Calculated properties

* Ra9Pd6O2 (R-3): r²SCAN mass density 7.91 g/cm3, decomposition energy (negative if stable) 48 meV per atom, cohesive energy E_c 3.46 eV atom⁻¹, DOS at the Fermi level 0.52 per eV per atom
* cubic FeRh2Zn (No. 225): r²SCAN mass density 10.24 g/cm3, decomposition energy (negative if stable) -27 meV per atom, cohesive energy E_c 4.65 eV atom⁻¹, DOS at the Fermi level 0.37 per eV per atom